Calculated properties

formula & space group & system & functional & result \\
\hline
VPd3Ni2SiGe2 & Pm & -1.2% biaxial strain in the (001) plane & revPBE & net spin moment 0.19 μB per atom \\
Nb2WCrN4 & Amm2 & - & DFT-PBEsol & volume per atom 9.9 Å3/atom \\
FePtNi6 & P4/mmm & +3% biaxial strain in the (001) plane & EAM (force field) & strain energy 7.385 meV/atom; average of the two in-plane principal stresses (tension taken as positive) 2.961 GPa \\
Sc2Bi2As3Br3 & C2/m & - & PBE+D3(BJ) & ρ 5.931 g/cc; mean nearest-neighbour (NN) spacing 2.735 angstrom; a 19.00 angstrom; lattice constant b 3.905 angstrom; c-axis lattice parameter 7.358 angstrom; conventional unit-cell parameter β 93.97 deg \\